Computed values

Cu2HgIn2S5 in Cm, Cr on Cu's site; the study of a defect (r²SCAN, against HSE06's band edges); mid-gap defect formation energy in the most favourable chemical-potential limit: 1.40 eV
GeS2 in I-42d, interstitial F; the study of a defect (r²SCAN, against HSE06's band edges); mid-gap defect formation energy in the most favourable chemical-potential limit: 1.32 eV; midgap interstitial formation energy E_form relative to the elemental phase: -1.54 eV
InAsS4 in I-4, Cr on As's site; the study of a defect (r²SCAN+rVV10, against HSE06's band edges); mid-gap defect formation energy in the most favourable chemical-potential limit: 1.51 eV
Ag₂CdSSe₃Si in Cm, No. 8, gallium dopant on a silicon site (GaSi); the study of a defect (r²SCAN+rVV10, against HSE06's band edges); mid-gap defect formation energy in the most favourable chemical-potential limit: 0.12 eV; defect formation energy at mid-gap on the lowest-energy site under the most favorable growth conditions: 0.12 eV
Ba₃S₅Si in Pnma, No. 62, bismuth dopant on a sulfur site (BiS); the study of a defect (r²SCAN+rVV10, against HSE06's band edges); mid-gap defect formation energy in the most favourable chemical-potential limit: 1.76 eV
alpha-quartz silicon dioxide, antimony dopant on a silicon site (SbSi); the study of a defect (r²SCAN, against HSE06's band edges); mid-gap defect formation energy in the most favourable chemical-potential limit: 2.43 eV
Ag₂CdGeSeTe₃ in Cm, No. 8, chlorine at an interstitial site (Clᵢ); the study of a defect (r²SCAN+rVV10, against HSE06's band edges); mid-gap defect formation energy in the most favourable chemical-potential limit: 1.81 eV; midgap interstitial formation energy E_form relative to the elemental phase: 0.19 eV
Bi₄Se₇Si in P3̄m1, No. 164, sodium at an interstitial site (Naᵢ); the study of a defect (r²SCAN+rVV10, against HSE06's band edges); mid-gap defect formation energy in the most favourable chemical-potential limit: 0.13 eV; midgap interstitial formation energy E_form relative to the elemental phase: -1.85 eV